Within PBEsol, polar orthorhombic (Pca21) ZrO2 with Ho on 6.25% of the cation sites and compensating vacancies on 1.56% of the O sites (stress-free, one quasi-random Zr30Ho2O63 cell) is found to have a mean static permittivity (at fixed strain) of 26.5, a static permittivity along the long axis a (at fixed strain) of 22.4, a static permittivity along b (at fixed strain) of 28.3 and a static permittivity along the polar axis c (at fixed strain) of 29.0.

gaseous MoCl2I2 was studied in ωB97X-D3(BJ), where its dipole moment equals 0.53 D.

Within r2SCAN on r2SCAN+rVV10 geometries, the reaction Si-H + H2S → Si-SH + H2 of one molecule with one Si-H bond in a-Si:H supercell of composition H₁₂Si₁₀₈ (hydrogen atomic fraction 10%) (representative site, Si–H bond 1.49 Å, attacked Si bound to 1 H and 3 Si, leaving H bound to 1 Si) (remark: the same calculation in r2SCAN+rVV10 missed its lab check on reaction energies; a learned potential made the glass; some cells of the glass have a lower form) is found to have a reaction energy (from the free gas and the empty glass, with the by-product removed to the gas, negative if favourable) of 0.58 eV.

A cadmium–hydrogen defect pair (Cd_Ga–Hᵢ) in zincblende GaP in #216 (lowest-energy configuration for each charge state) was studied in HSE06 (remark: the pair may not be bound; not checked against measurements), where its change in formation energy at a hydrostatic volume change of -1.5% (charge -2, Fermi level at the valence band top) equals 102 meV, its change in formation energy at a hydrostatic volume change of +1.5% (charge -2, Fermi level at the valence band top) equals -105 meV, its change in formation energy at -2% biaxial strain in the (001) plane in the most favourable orientation (charge -2, Fermi level at the valence band top) equals -17 meV, its change in formation energy at +2% biaxial strain in the (001) plane in the most favourable orientation (charge -2, Fermi level at the valence band top) equals -440 meV, its change in formation energy at -1% strain under uniaxial stress along [110] in the most favourable orientation (charge -2, Fermi level at the valence band top) equals -93 meV and its change in formation energy at +1% strain under uniaxial stress along [110] in the most favourable orientation (charge -2, Fermi level at the valence band top) equals -116 meV.

An O atom (bonded to 4 In; 3.77 Å from the defect) at an O vacancy holding two H (charge +2; as one H on metal and a hydroxyl; the missing O was bonded to 4 In; nearest metals In at 2.1 Å, In at 2.5 Å, In at 2.6 Å, In at 3.1 Å and In at 3.7 Å) in amorphous In-Ga-Zn-O (In:Ga:Zn = 3:1:1) was studied in r2SCAN (remark: not checked against measurements; a learned potential made the glass; without the cell's charged background, about 0.2 eV higher per unit of positive charge; with the core hole its sign may differ), where its initial-state O 1s binding-energy shift (relative to its element's mean in the defect-free film) equals -0.18 eV and its initial-state O 1s binding-energy shift (relative to the same atom without the defect) equals -0.02 eV.

Within transition-state theory on r2SCAN+rVV10, the etch step (*CH2)SiF(CH3)2 + HF(g) → *CH3 + SiF2(CH3)2(g) (HF breaking the last Si-C back bond) on (101)-oriented α-cristobalite SiO₂ with 4.9 single surface silanol groups per square nanometer (supercell cross-section 1.63 nm²) (remark: this method missed its lab check on barriers) is found to have a log10 of the rate of crossing the barrier in s⁻¹ (from the gas at 1 Torr, per free site, 25 °C) of -15.6, a log10 of the rate of crossing the barrier in s⁻¹ (from the gas at 1 Torr, per free site, 250 °C) of -7.7, a log10 of the rate of crossing the barrier in s⁻¹ (from the gas at 1 Torr, per free site, 600 °C) of -3.4, a log10 of the rate constant of crossing the barrier in s⁻¹ (from the adsorbed state, 25 °C) of -11.3, a log10 of the rate constant of crossing the barrier in s⁻¹ (from the adsorbed state, 250 °C) of -1.1 and a log10 of the rate constant of crossing the barrier in s⁻¹ (from the adsorbed state, 600 °C) of 4.3.

Within RPBE at r2SCAN's lattice, C on Al's site next to La on Al's site in alpha-Al2O3 in R-3c (charge +1, C1 symmetry) is found to have a mean distance from C to 3 O neighbours (for the defect's C) of 1.302 Å.

Within r2SCAN on HSE06 geometries, a gallium–titanium defect pair (Ga_Zr–Ti_Zr) in m-ZrO₂ (charge 0, spin 1/2, about C1 symmetry, nucleus: O with 1 Ga at 1.99 Å and 3 Zr at 2.22 to 2.40 Å, 2.59 Å from the atom with the most spin) (remark: a lower, rearranged state exists) is found to have a quadrupole coupling eQVzz/h of ¹⁷O of -2.75 MHz and a net spin on the atom (in its Voronoi cell) of 0.060 electrons.

thermal ALD of PtSi on Si-terminated PtSi(011) (axes b < a < c) from Pt(CH3)3Cp, then SiCl4, then H2 (doses: 10 Pa for 2 s then 100 Pa for 10 s then 100 Pa for 10 s, with 5 s purges) was studied in a mean-field microkinetic model on r2SCAN+rVV10//rev-vdW-DF2 (worse than guessing on published processes) (remark: this model missed its lab check; the model has no sink for the precursor's carbon, so any that stays limits growth; saturation is unsure, as dense layers rebuild the surface; no growth of PtSi; that may be false, as this functional puts deposition too far uphill), where its net Pt growth per cycle (200 °C) equals 0.00 atoms/nm² and its net Si growth per cycle (200 °C) equals 0.00 atoms/nm².

Within HSE06, germanium-site gold (Au_Ge) in argutite (GeO₂) (charge 0, spin 1/2, about C2h symmetry, nucleus: O with 2 Ge at 1.82 to 1.84 Å and 1 Au at 2.10 Å, 2.1 Å from the atom with the most spin, mean of 2 alike) is found to have an isotropic ¹⁷O hyperfine coupling a of -105 MHz, an axial ¹⁷O hyperfine coupling b (A∥ = a + 2b) of -34.3 MHz, a quadrupole coupling eQVzz/h of ¹⁷O of 8.58 MHz, a field-gradient asymmetry η of 0.27, a net spin on the atom (in its Voronoi cell) of 0.198 electrons and a net s spin on the atom (in its PAW sphere) of 0.013 electrons.

Within HSE06, an O vacancy near the interface of amorphous Al2O3 on β-Ga2O3(-201) (1.4 Å into the amorphous Al2O3 from interface 1) (remark: one site in one model; shallow levels aren't counted; a lower structure may be missing) is found to have a stable charge with the Fermi level at the VBM of β-Ga2O3 of 2 e and a stable charge with the Fermi level at the CBM of β-Ga2O3 of 0.00 e.

Within r2SCAN, the Cu-F complex (substitutional Cu and off-center substitutional F on two Ru sites) in Ru in #194 (cell with 96 lattice sites, actual separation 2.23 Å, nominal site separation 2.65 Å, 2 bridging host atoms, F 2-fold coordinated to Ru) is found to have a shortest F-Ru distance of 2.13 Å and a displacement of F off the lattice site of 0.74 Å.

Interstitial Si in GaAlSb2 in P-4m2 (an ordered alloy) was studied in r2SCAN+rVV10, where its Bader charge of the Si atom (defect charge +2) equals 0.09 e, its Bader charge of the Si atom (defect charge 0) equals -0.14 e and its Bader charge of the Si atom (defect charge -1) equals -0.85 e.

a single Co interstitial in amorphous sp² BN (defect charge -1, E_F at mid-gap, mean over cells (lowest-energy site in each)) was studied in HSE06 on r2SCAN geometries (remark: not checked against measurements; the glass is a bond-switching model; the guest binds to a flaw of the glass in some cells; the glass settled further in some cells), where its solution energy (against a free Co atom) equals -2.85 eV.

Within r2SCAN, an In atom (bonded to 5 O and 1 H; to 6 O without the defect; 2.25 Å from the defect) at an O vacancy holding one H (charge +1; as H on metal; the missing O was bonded to 1 In and 2 Ga; nearest metals Ga at 1.8 Å, In at 2.2 Å, Ga at 2.5 Å, Ga at 3.4 Å and Ga at 3.8 Å) in amorphous In-Ga-Zn oxide (In:Ga:Zn = 2:3:1) (remark: such values missed their lab check, which had only other elements; a learned potential made the glass) is found to have a quadrupole coupling C_Q of ¹¹⁵In of 142 MHz and a field-gradient asymmetry η of 0.72.

One impact of a neutral 5 eV H atom on rearranged form of amorphous Si3N4 with F and NH (incident along the normal, aimed at a point 0.1 Å from the highest Si atom, on a line that passes 0.69 Å from F 0.6 Å above the top and 0.10 Å from Si 0.8 Å below the top, slab at 0 K, at the moment of the greatest force on the projectile) was studied in r2SCAN molecular dynamics (remark: one trajectory, not a mean; a learned potential made the glass), where its force on the projectile equals 8.8 eV/Å, its distance from the projectile to the nearest F atom equals 0.93 Å and its depth of the projectile (below the host's highest atom, negative above it) equals -0.52 Å.